Experimentally, the (110) surface of GaSb (F-43m) has an electron affinity of 4.06 eV (single crystal, (110) face, photoelectric threshold minus gap). When gallium antimonide-I(110) (4.4-Å-thick slab) is calculated with GGA-PBE, the electron affinity (EA) is 3.91 eV.